Computed values

Within DFT (LDA), Ti3SeTe5 [P3m1] is found to have a density of states within about 0.2 eV of the Fermi level of 0.482 states/eV per atom.
Within DFT-PBEsol, SnPd4Sb [P4mm, No. 99] (fixed Ag4SnSb cell) is found to have a calculated band gap of 0.0 eV.
Within DFT-PBEsol, CdSr2SeO6 [Fm-3m, No. 225] (fixed Ba2CdSeO6 cell) is found to have a longitudinal speed of sound in a polycrystal of 5.003 km/s, a transverse speed of sound in a polycrystal of 2.438 km/s and an elastic Debye temperature of 342.0 K.
Al5Pt3 [Cmmm, No. 65] was studied in SevenNet-l3i5 (machine-learned potential), where its bulk modulus equals 145 GPa.
Ni2Si [Fm-3m, No. 225] was studied in optB86b-vdW, where its density of states within about 0.2 eV of the Fermi level equals 0.706 states/eV per atom and its mean Fermi velocity equals 4.415 10⁵ m/s.
Within DFT-PBEsol, Sc5SiTe4 [I4/m, No. 87] ((001) in-plane biaxial strain of +1.5%) is found to have a density of states within about 0.2 eV of the Fermi level of 0.608 states/eV per atom, an energy relative to the unstrained cell of 5.118 meV/atom and a mean in-plane stress, positive in tension of 2.203 GPa.
W3TaS4Se4 [Imm2, No. 44] was studied in MS0 (remark: doubtful: it includes the strain energy of another functional's geometry), where its formation energy equals -0.7 eV per atom.
RuMo [R-3m, No. 166] was studied in hybrid DFT (HSE06) (remark: doubtful: it includes the strain energy of another functional's geometry), where its formation energy equals 0.2 eV per atom.